Calculated properties

compound; symmetry; case; theory; result
2×2 In adatom structure of clean InN(0001); -; neutral Y atom on In's site, surface cell area 1.30 nm²; r²SCAN+rVV10; "Bader charge of the Y atom (in an adatom's place) 1.46 e; Bader charge of the Y atom (in the top atomic layer (a site that bears an adatom)) 1.93 e; Bader charge of the Y atom (in the top atomic layer (a threefold site)) 1.98 e; Bader charge of Y in the second subsurface layer 2.00 e"
α-Bi2Se3; -; Y_Bi defect; r²SCAN+rVV10; net atomic charge of Y from Bader analysis, defect charge state 0 1.94 e
YF3(010) carrying one additional YF3 formula unit; -; added Y atom (originally bonded to 6 F) carrying 2 Cl (the surface has 2 F fewer), surface unit cell of 1.66 nm²; r²SCAN+rVV10; "Bader charge of the Y atom 2.29 e; combined Bader charge of the ligands -1.47 e; outward shift of the Y atom 0.08 Å; minimum Y-surface bond length 2.10 Å; number of bonds still linking the Y atom to the surface 4"
ordered Mg0.75Cd0.25Te; P-43m; Y_Mg defect, chemically ordered alloy; r²SCAN+rVV10; "net atomic charge of Y from Bader analysis, defect charge state +1 1.87 e; net atomic charge of Y from Bader analysis, defect charge state -1 1.79 e"